First-principles data

| Compound | Space group | System | Theory | Remark | Result | measured |
|---|---|---|---|---|---|---|
| ordered SrIrZn₀.₅Cd₁.₅ | Pm | - | r2SCAN meta-GGA | - | density of states within about 0.4 eV of the Fermi level 0.470 states/eV per atom; highest zone-centre vibration of the computed cell 198.9 cm⁻¹; energy of mixing from SrIrZn2 and SrIrCd2 in the R3m structure 1.494 meV/atom | - |
| AsF₆NiRb | P3 | - | r2SCAN+rVV10 | - | computed band gap 3.2 eV | - |
| BeSSe₂Zn₂ | Imm2 | - | r2SCAN meta-GGA | - | computed band gap 2.6 eV | - |
| ordered Cs₀.₅Rb₀.₅AuF₄ | Imm2 | - | WC | - | volume 18 Å³ per atom | - |
| Sr2PdPtSn6 | Amm2 | - | DFT (PBEsol) | - | volume 26 Å³ per atom | - |
| AlSbTeZn | R3m | +2% [1-100] uniaxial strain | r2SCAN meta-GGA | - | mean transverse strain -0.493 % | - |
| AuLaSb₂ | P4/nmm | - | DFT (PBEsol) | - | lowest optical phonon at the zone centre (negative if imaginary) 38.39 cm⁻¹ | - |
| RbReCl6 | R-3 | +1% biaxial strain in the (10-10) plane | optB88-vdW | - | net moment 0.2 μB per atom | - |
| MgSe (magnesium selenide) | P4/nmm | - | HSE06+D3 | - | density 3.634 g/cm³; mean distance to the nearest neighbour 2.597 Å; lattice constant a 4.587 Å; mean distance from the Se site to its 4 nearest neighbours 2.597 Å | MgSe (rock salt, Fm-3m): density = 4.2 g/cm³ |
| SnTiSe2Te2 | P3m1 | - | rev-vdW-DF2 | - | volume 28 Å³ per atom | - |
| Co3Si | Pm-3m | -0.75% biaxial strain in the (111) plane | r2SCAN meta-GGA | - | lattice constant a 3.504 Å; density 7.910 g/cm³; mean distance to the nearest neighbour 2.468 Å; shortest distance from Co to its first shell of neighbours 2.468 Å; longest distance from Co to its first shell of neighbours 2.487 Å; strain normal to the (111) plane 0.361 % | - |
| CaGe2Si2 | P63/mmc | - | HISS | doubtful | density of states within about 0.2 eV of the Fermi level 0.238 states/eV per atom | - |